First-principles data

ordered Cd₀.₂Zn₀.₈O (I4/mmm) by HSE06 hybrid DFT → a-axis lattice constant 3.127 Å, lattice parameter c 21.75 Å, ρ 7.089 g/cm3, nearest-neighbor distance averaged over all atoms 2.097 Å, shortest Zn–X distance (X in the first shell) 2.062 Å, longest Zn–X distance (X = first-shell neighbor) 2.318 Å
YCoC (P4₂/mmc) by r2SCAN+rVV10 → magnetization M 0.38 μB per atom
Sn₃SeTe₂ (I4/mmm) by r2SCAN meta-GGA (remark: without LO-TO splitting) → highest phonon wavenumber at q = 0 (without LO–TO splitting) 102 cm-1
C8H6Se2 (P21/c), at 2 GPa by r2SCAN+D3(BJ) → harmonic mean of the directional hole effective masses 1.713 m_e
ordered MnSe₀.₇₅S₀.₂₅ (P4̄3m) by SevenNet-0 (machine-learned potential) (remark: not the ground state; without LO-TO splitting) → highest phonon wavenumber at q = 0 (without LO–TO splitting) 266 cm-1
SnPt₂Se₆ (C2/m), uniaxial [010] strain of +1% by rev-vdW-DF2 → energy difference ΔE with respect to the unstrained lattice 0.797 meV per atom, stress along the uniaxial loading direction (positive for tension) 1.109 GPa
Ta₂TiSi₂C₅ (P3m1), at 15 gigapascals by HSE06 hybrid DFT → calculated E_gap 0.00 eV
NaAgO₂ (Pmmm) by PBEsol+D3(BJ) (remark: doubtful: it includes the strain energy of another functional's geometry) → ΔEf -0.68 eV per atom
In₂B₃N₅ (I4̄m2) by HSE06 hybrid DFT → calculated E_gap 1.70 eV
Ta2GaGe (P63/mmc) by DFT (PBEsol) → atomic volume 17.6 Å³ per atom
MnCoPd₂Ni₂ (P2/m), uniaxial [010] strain of -1.5% by r2SCAN meta-GGA → atomic volume 12.7 Å³ per atom
Cd2GeSiN4 (I-42m), +3% biaxial strain in the (001) plane by mBJ → effective mass of electrons 0.22 m_e
Sc₂SbSe (R3̄m) by MACE-MPA-0 (machine-learned potential) → Hill shear modulus 41.48 GPa, VRH-averaged elastic modulus E 102.5 GPa, elastic stiffness c11 111.1 GPa, elastic stiffness c12 32.57 GPa, elastic stiffness c13 47.27 GPa, elastic stiffness c33 104.8 GPa
Ag₂CdSiS₃Te (Cm), (001) in-plane biaxial strain of +2.4% by HLE17 → calculated E_gap 1.26 eV
MnFe₃N₄ (Fmm2) by r2SCAN meta-GGA → atomic volume 9.4 Å³ per atom
Mo₄AuGeC₂ (P6̄m2) by DFT (PBEsol) → atomic volume 13.4 Å³ per atom
CsRbI₂O₆ (Pm) by r2SCAN meta-GGA → effective mass of electrons 0.58 m_e
Ne (Fm-3m) by HSE06+D3 (remark: doubtful: two programs disagree under rVV10) → atomic volume 18.0 Å³ per atom
Pb₇STe₆ (R3̄m), at 2 gigapascals by r2SCAN meta-GGA → a-axis lattice constant 4.503 Å, lattice parameter c 77.07 Å, ρ 8.275 g/cm3, nearest-neighbor distance averaged over all atoms 3.168 Å, shortest Pb–X distance (X in the first shell) 3.010 Å, longest Pb–X distance (X = first-shell neighbor) 3.219 Å
SrLa₂SnO₆ (R3̄) by MACE-MPA-0 (machine-learned potential) → ΔEf -2.93 eV per atom
TiOF₂ (P4/mmm) by r2SCAN meta-GGA → atomic volume 14.0 Å³ per atom
C40 TiSi2 (P6222), at 1.5 GPa by r2SCAN meta-GGA → relative change in volume ΔV/V0 -0.976 %
RuPt₂AgIr₄ (R3̄m) by DFT (PBEsol) → density of electronic states g(E) within roughly 0.2 eV on either side of the Fermi level 1.252 states/eV per atom, spin polarization near EF 8.69 %, largest on-site spin moment 1.145 Bohr magnetons
rocksalt SrO (Fm3̄m) by TASK → harmonic mean of the directional hole effective masses 0.921 m_e